Formula & Symmetry & System & Method & Remark & ΔE_rxn per atom removed (overall reaction) [eV] \\
\hline
MgO(s) & Fm-3m & etch reaction MgO(s) + 2 Htfac(g) → Mg(tfac)2(g) + H2O(g) (tfac = trifluoroacetylacetonate) & r²SCAN+rVV10 & - & 0.24 \\
β-ZrF4(100) slab & - & reaction Zr* + 4 F* + 4 CH3OH(g) → Zr vacancy + Zr(OCH3)4(g) + 4 HF(g) at a top Zr atom (originally bonded to 6 F), surface area of 1.54 nm² per cell & rev-vdW-DF2//r²SCAN+rVV10 & r2SCAN+rVV10 missed its lab check on which materials etch & 4.38 \\
5-fold site of α-AlF3(01-12) & - & reaction Al* + 3 F* + 2 THF(g) → Al vacancy + AlF3(THF)2(g) at a top Al atom (originally bonded to 5 F), surface area of 1.92 nm² per cell & HSE06-D3(BJ)//r²SCAN+rVV10 & not checked against measurements & 2.88 \\
fluorinated α-Al2O3(0001), with 15.3 F per nm² & - & reaction Al* + 3 F* + 2 Zn(C2H5)2(g) → Al vacancy + AlF(C2H5)2(g) + 2 ZnF(C2H5)(g) at a top Al atom (originally bonded to 3 O and 3 F), 1.37 nm² cell & HSE06-D3(BJ)//r²SCAN+rVV10 & r2SCAN+rVV10 missed its lab check on which materials etch & 5.91 \\
(0001) LaF3 & - & reaction La* + 3 F* + 2 Zn(C2H5)2(g) → La vacancy + LaF(C2H5)2(g) + 2 ZnF(C2H5)(g) at a top La atom (originally bonded to 9 F), surface area of 1.33 nm² per cell & rev-vdW-DF2//r²SCAN+rVV10 & r2SCAN+rVV10 missed its lab check on which materials etch & 8.30 \\
HfF4(100) with an extra HfF4 formula unit & - & reaction Hf* + 4 F* + pyridine(g) → HfF4(py)(g) (py = pyridine) at the added Hf atom (originally bonded to 6 F), surface area of 1.52 nm² per cell & ωB97M-V//r²SCAN+rVV10 & not checked against measurements & 0.98 \\
fluorinated wurtzite ZnO(10-10), with 11.9 F per nm² & - & reaction Zn* + 2 F* + HNMe2(g) → Zn vacancy + ZnF(NMe2)(g) + HF(g) at a top Zn atom (originally bonded to 4 F and 1 O), 1.34 nm² cell & RPBE//r²SCAN+rVV10 & r2SCAN+rVV10 missed its lab check on which materials etch; the surface is metastable, as it has a lower form & 2.02 \\
chlorinated monoclinic HfO2(-111), with 9.2 Cl per nm² & - & reaction Hf* + 4 Cl* + HBr(g) → Hf vacancy + HfCl3Br(g) + HCl(g) at a top Hf atom (originally bonded to 4 O and 3 Cl), 1.31 nm² cell & rev-vdW-DF2//r²SCAN+rVV10 & r2SCAN+rVV10 missed its lab check on which materials etch; includes the strain of a crowded layer; may include a rearrangement of the surface & 0.79 \\